Calculated properties

scalar-relativistic Hartree-Fock run on isolated neutral As–Cs atom pair, lowest-lying state found, measured from the free-atom dissociation limit (remark: not checked against measurements) finished: interaction energy (2.2 Å apart) = 3.902 eV, interaction energy (2.4 Å apart) = 2.415 eV, interaction energy (2.6 Å apart) = 1.090 eV, interaction energy (2.8 Å apart) = 0.361 eV
scalar-relativistic PBE0 run on isolated neutral In–Os atom pair, lowest-lying state found, measured from the free-atom dissociation limit (remark: not checked against measurements) finished: interaction energy (0.9 Å apart) = 450.9 eV, interaction energy (1 Å apart) = 283.2 eV
scalar-relativistic Hartree-Fock run on isolated neutral Cu–I atom pair, lowest-lying state found, measured from the free-atom dissociation limit (remark: not checked against measurements) finished: interaction energy (1.3 Å apart) = 40.21 eV, interaction energy (1.4 Å apart) = 25.60 eV, interaction energy (1.5 Å apart) = 16.10 eV, interaction energy (1.6 Å apart) = 9.828 eV, interaction energy (1.8 Å apart) = 2.848 eV, interaction energy (2 Å apart) = -0.217 eV
scalar-relativistic CCSD(T) run on isolated neutral Sc–Ru atom pair, lowest-lying state found, measured from the free-atom dissociation limit (remark: not checked against measurements) finished: interaction energy (1.3 Å apart) = 18.32 eV, interaction energy (1.4 Å apart) = 8.397 eV
scalar-relativistic PBE0 run on an isolated pair of neutral Ge and Pb atoms, lowest electronic state found, relative to the separate atoms (remark: not checked against measurements) finished: interaction energy (0.8 Å apart) = 578.7 eV, interaction energy (0.9 Å apart) = 354.7 eV, interaction energy (1 Å apart) = 218.6 eV
scalar-relativistic CCSD(T) run on isolated neutral Pd–Hf atom pair, lowest-lying state found, measured from the free-atom dissociation limit (remark: not checked against measurements) finished: interaction energy (0.9 Å apart) = 372.9 eV, interaction energy (1 Å apart) = 223.2 eV
scalar-relativistic r2SCAN run on isolated neutral He–Ne atom pair, lowest-lying state found, measured from the free-atom dissociation limit (remark: this method missed its lab check on noble gases' repulsion below 80 eV) finished: interaction energy (0.6 Å apart) = 43.91 eV, interaction energy (0.7 Å apart) = 31.59 eV, interaction energy (0.8 Å apart) = 22.38 eV, interaction energy (0.9 Å apart) = 15.38 eV, interaction energy (1 Å apart) = 10.33 eV, interaction energy (1.1 Å apart) = 6.848 eV
scalar-relativistic ωB97M-V run on isolated neutral Mg–Pt atom pair, lowest-lying state found, measured from the free-atom dissociation limit (remark: not checked against measurements; lacks spin-orbit coupling, which matters here) finished: interaction energy (1.5 Å apart) = 10.62 eV, interaction energy (1.6 Å apart) = 6.002 eV, interaction energy (1.8 Å apart) = 0.959 eV, interaction energy (2 Å apart) = -1.100 eV, interaction energy (2.2 Å apart) = -1.754 eV
scalar-relativistic Hartree-Fock run on isolated neutral Mn–Xe atom pair, lowest-lying state found, measured from the free-atom dissociation limit (remark: not checked against measurements) finished: interaction energy (0.3 Å apart) = 8430.9 eV, interaction energy (0.35 Å apart) = 5709.8 eV, interaction energy (0.4 Å apart) = 4017.6 eV, interaction energy (0.45 Å apart) = 2899.1 eV, interaction energy (0.5 Å apart) = 2091.3 eV, interaction energy (0.6 Å apart) = 1133.5 eV
scalar-relativistic Hartree-Fock run on isolated neutral Ti–Au atom pair, lowest-lying state found, measured from the free-atom dissociation limit (remark: not checked against measurements) finished: interaction energy (1.3 Å apart) = 43.71 eV, interaction energy (1.4 Å apart) = 29.17 eV, interaction energy (1.5 Å apart) = 19.71 eV, interaction energy (1.6 Å apart) = 13.27 eV, interaction energy (1.8 Å apart) = 5.749 eV, interaction energy (2 Å apart) = 1.863 eV
scalar-relativistic Hartree-Fock run on an isolated pair of neutral Ag and Pb atoms, lowest electronic state found, relative to the separate atoms (remark: not checked against measurements; lacks spin-orbit coupling, which matters here) finished: interaction energy (1.2 Å apart) = 144.9 eV, interaction energy (1.3 Å apart) = 94.32 eV, interaction energy (1.4 Å apart) = 61.28 eV, interaction energy (1.5 Å apart) = 39.89 eV, interaction energy (1.6 Å apart) = 25.98 eV, interaction energy (1.8 Å apart) = 10.92 eV
scalar-relativistic MP2 run on isolated neutral Mn–Mo atom pair, lowest-lying state found, measured from the free-atom dissociation limit (remark: not checked against measurements; far from CCSD(T), as second order isn't enough) finished: interaction energy (1.2 Å apart) = 24.74 eV, interaction energy (1.3 Å apart) = 8.219 eV, interaction energy (1.4 Å apart) = -2.510 eV, interaction energy (1.5 Å apart) = -6.892 eV, interaction energy (1.8 Å apart) = -2.120 eV